First-principles data

ordered Cd0.4Zn0.6O (Cm, no. 8) by HSE06 => formation energy -1.3 eV/atom
LiScNiGe (F-43m, no. 216) by PBEsol => formation energy -0.7 eV/atom
Pt3AuAl8 (Pm-3m, no. 221) by OFR2 => formation energy -0.8 eV/atom
InAg4Sn (C2/m, no. 12) by PET-OMat-S (machine-learned potential) => formation energy 0.0 eV/atom
CuGa3As2Se2 (P-4m2) by MS2 (remark: doubtful: it includes the strain energy of another functional's geometry) => formation energy -0.4 eV/atom
In2Ga2AsP3 (R3m, no. 160) by HSE06 => formation energy -0.2 eV/atom
SrCd2Si2 (I4/mmm, no. 139) by LDA => formation energy -0.3 eV/atom
MgBi2S6 (C2/m, no. 12) by PBEsol => formation energy -0.4 eV/atom
Be5STe4 (R3m) by MACE-MPA-0 (machine-learned potential) => formation energy -0.4 eV/atom
Rh5PtAu2Zn4 (I4/mmm, no. 139) by PET-OMAD-S (machine-learned potential) => formation energy -0.2 eV/atom
Pt3Ag (P-6m2, no. 187) by WC => formation energy 0.0 eV/atom
K2AuCl4 (P4/mmm, no. 123) by optB88-vdW (remark: doubtful: it includes the strain energy of another functional's geometry) => formation energy -1.5 eV/atom
VMoP2 (Imm2, no. 44) by PBEsol => formation energy -0.8 eV/atom
In2GaAlSbP3 (Pm, no. 6) by LDA (remark: doubtful: it includes the strain energy of another functional's geometry) => formation energy -0.3 eV/atom
La4Ga3Si5 (Cm, no. 8) by WC (remark: doubtful: it includes the strain energy of another functional's geometry) => formation energy -0.7 eV/atom
MoAu5 (Cmmm) by BLYP (remark: not the ground state; doubtful: it includes the strain energy of another functional's geometry) => formation energy 0.3 eV/atom
CuHfP2 (P4/nmm, no. 129) by HSE06 (remark: doubtful: it includes the strain energy of another functional's geometry) => formation energy -0.8 eV/atom
PdAu2In (P4/mmm, no. 123) by MS0 => formation energy -0.3 eV/atom
In5Zn (C2/m, no. 12) by HSE06 (remark: doubtful: it relaxed to a cell whose proportions differ from the given one's by over 8%) => formation energy 0.0 eV/atom
AcLuS3 (Cmcm, no. 63) by HSE06 => formation energy -2.4 eV/atom
Ca2Co3Cu (R-3m) by MACE-MPA-0 (machine-learned potential) => formation energy 0.1 eV/atom
Ta2NbSb (P4_2/mmc, no. 131) by SCAN (remark: doubtful: it includes the strain energy of another functional's geometry) => formation energy -0.3 eV/atom
Cs2KPdCl5F (Cm, no. 8) by r²SCAN+SOC => formation energy -1.8 eV/atom
Ba2AlAu (P3m1, no. 156) by PBEsol => formation energy -0.3 eV/atom